Computed values

| formula | space group | theory | Re(ε) at 633 nm | ε2 at 633 nm |
|---|---|---|---|---|
| LaCuAlGe2 | I-4m2 | r2SCAN | 1.9 | 24 |
| RuPdGa2 | P4/mmm | r2SCAN | 0.14 | 16 |
| YTaN2 | R-3m | r2SCAN | -15 | 8.0 |
| Ag3Au3Zn2 | Cmcm | r2SCAN | -20 | 8.3 |
| SrCu4As2 | R-3m | r2SCAN | 8.6 | 19 |
| HfZr5N5 | C2/m | r2SCAN | -10 | 19 |
| Ba3Pd4Sb4 | Pmmm | r²SCAN+rVV10 | 3.6 | 8.9 |
| FeNiPd6 | P4/mmm | r2SCAN | -18 | 22 |
| TaNb12Sb3 | Pmmm | r2SCAN | -0.66 | 28 |
| Ti2RuIr | P4/mmm | r2SCAN | 18 | 27 |
| MnNiRuSn | F-43m | r2SCAN | 2.9 | 19 |
| Ti3Zn4Al2 | C2/m | r2SCAN | 1.5 | 16 |